First-principles data

formula  space group  system  functional  remark  result
rhombohedral indium gallium zinc oxide  R3m, No. 160  O vacancy, ordered model, (1 Ga + 3 Zn)-coordinated O site, charge +2, no free-carrier scattering, 1e20 defects/cm³, averaged over directions  HSE06 (partly with r2SCAN force constants) + T-matrix and Boltzmann transport  the same calculation in r2SCAN missed its lab check on dopants that give free carriers; the defect's scattering is probably a little low; the real, disordered material conducts heat much less well; probably a little high, from the phonon mesh; a lower structure may have been missed; this charge state may not be the stable one  drop in κ_lat at T = 300 K 27 %; additional thermal resistivity at 300 K 15 m K/kW
diamond (carbon)  -  H_C defect, neutral, 1 unpaired electron, H relaxed off the site, 1e20 defects/cm³  r2SCAN + T-matrix and Boltzmann transport  this method missed its lab check; leaves out scattering by the defect's spin or reorientation  drop in κ_lat at T = 300 K 70 %; additional thermal resistivity at 300 K 1.0 m K/kW
monoclinic hafnium oxide  P2_1/c, No. 14  O vacancy, threefold O site, charge +2, no free-carrier scattering, 1e20 defects/cm³, averaged over directions  r2SCAN + T-matrix and Boltzmann transport  this method missed its lab check on dopants that give free carriers; the defect's scattering is probably a little low; the host's anharmonic force constants fit less well than usual; a lower structure may have been missed; this charge state may not be the stable one  drop in κ_lat at T = 300 K 18 %; additional thermal resistivity at 300 K 17 m K/kW
zincblende aluminum phosphide  F-43m, No. 216  Be_Al defect, charge -1, no free-carrier scattering, 1e20 defects/cm³  PBEsol (partly with r2SCAN force constants) + T-matrix and Boltzmann transport  the same calculation in r2SCAN missed its lab check on dopants that give free carriers; the defect's scattering is probably a little low  drop in κ_lat at T = 300 K 17 %; additional thermal resistivity at 300 K 2.5 m K/kW
3C-silicon carbide  F-43m, No. 216  P_i defect, charge +5, no free-carrier scattering, 1e20 defects/cm³  PBEsol (partly with r2SCAN force constants) + T-matrix and Boltzmann transport  the same calculation in r2SCAN missed its lab check on dopants that give free carriers; the defect's scattering is probably a little low; may not be converged in the phonon mesh  drop in κ_lat at T = 300 K 67 %; additional thermal resistivity at 300 K 4.3 m K/kW
wurtzite indium nitride  -  H_N defect, charge +2, no free-carrier scattering, 1e20 defects/cm³, averaged over directions  PBEsol (partly with r2SCAN force constants) + T-matrix and Boltzmann transport  the same calculation in r2SCAN missed its lab check on dopants that give free carriers; the defect's scattering is probably a little low; the host's gap nearly or wholly closes in this functional; rough, as an atom is too loosely held to be harmonic  drop in κ_lat at T = 300 K 65 %; additional thermal resistivity at 300 K 17 m K/kW
diamond-cubic Ge  Fd-3m  B on Ge's site, charge -1, no free-carrier scattering, 1e20 defects/cm³  r2SCAN + T-matrix and Boltzmann transport  this method missed its lab check on dopants that give free carriers  drop in κ_lat at T = 300 K 21 %; additional thermal resistivity at 300 K 4.5 m K/kW
zincblende Ge0.5Si0.5  F-43m, No. 216  Pt_Ge defect, ordered model, neutral, 1e20 defects/cm³  r2SCAN + T-matrix and Boltzmann transport  this method missed its lab check; rough, as its electronic state depends on the k-points; the real, disordered material conducts heat much less well; rough, as an atom is too loosely held to be harmonic  drop in κ_lat at T = 300 K 86 %; additional thermal resistivity at 300 K 46 m K/kW
wurtzite aluminum nitride  P6_3mc, No. 186  Cd_Al defect, charge -1, no free-carrier scattering, 1e20 defects/cm³, averaged over directions  r2SCAN + T-matrix and Boltzmann transport  this method missed its lab check on dopants that give free carriers; the defect's scattering is probably a little low  drop in κ_lat at T = 300 K 62 %; additional thermal resistivity at 300 K 4.7 m K/kW
cubic boron nitride  F-43m, No. 216  C_i defect, charge +1, 1 unpaired electron, no free-carrier scattering, 1e20 defects/cm³  r2SCAN + T-matrix and Boltzmann transport  this method missed its lab check on dopants that give free carriers; the defect's scattering is probably a little low; leaves out scattering by the defect's spin or reorientation  drop in κ_lat at T = 300 K 53 %; additional thermal resistivity at 300 K 1.4 m K/kW
rutile tin dioxide  P4_2/mnm, No. 136  Ge_Sn defect, neutral, 1e20 defects/cm³, averaged over directions  PBEsol (partly with r2SCAN force constants) + T-matrix and Boltzmann transport  the same calculation in r2SCAN missed its lab check  drop in κ_lat at T = 300 K 9.2 %; additional thermal resistivity at 300 K 2.6 m K/kW
zincblende indium phosphide  -  In vacancy, charge -3, no free-carrier scattering, 1e20 defects/cm³  PBEsol (partly with r2SCAN force constants) + T-matrix and Boltzmann transport  the same calculation in r2SCAN missed its lab check on dopants that give free carriers; the defect's scattering is probably a little low; the change in the bonds probably reaches beyond the atoms calculated; from a small supercell, whose images affect the defect strongly; a lower structure may have been missed; this charge state may not be the stable one  drop in κ_lat at T = 300 K 76 %; additional thermal resistivity at 300 K 63 m K/kW
zincblende gallium phosphide  F-43m, No. 216  Hf_Ga defect, charge +1, no free-carrier scattering, 1e20 defects/cm³  HSE06 (partly with r2SCAN force constants) + T-matrix and Boltzmann transport  the same calculation in r2SCAN missed its lab check on dopants that give free carriers; the defect's scattering is probably a little low; from a small supercell, whose images affect the defect strongly  drop in κ_lat at T = 300 K 72 %; additional thermal resistivity at 300 K 22 m K/kW
beta-silicon nitride  -  Ge_Si defect, neutral, 1e20 defects/cm³, averaged over directions  PBEsol (partly with r2SCAN force constants) + T-matrix and Boltzmann transport  the same calculation in r2SCAN missed its lab check; this method makes the pure crystal's conductivity far too high; a defect's relative effect may be much too large  drop in κ_lat at T = 300 K 46 %
monoclinic gallium oxide  -  C_Ga defect, tetrahedral Ga site, charge +1, C relaxed off the site, no free-carrier scattering, 1e20 defects/cm³, averaged over directions  r2SCAN + T-matrix and Boltzmann transport  this method missed its lab check on dopants that give free carriers; the defect's scattering is probably a little low; probably a little high, from the phonon mesh  drop in κ_lat at T = 300 K 19 %; additional thermal resistivity at 300 K 13 m K/kW
AlSb  F-43m  Cu on Al's site, charge -2, no free-carrier scattering, 1e20 defects/cm³  r2SCAN + T-matrix and Boltzmann transport  this method missed its lab check on dopants that give free carriers; the defect's scattering is probably a little low  drop in κ_lat at T = 300 K 43 %; additional thermal resistivity at 300 K 12 m K/kW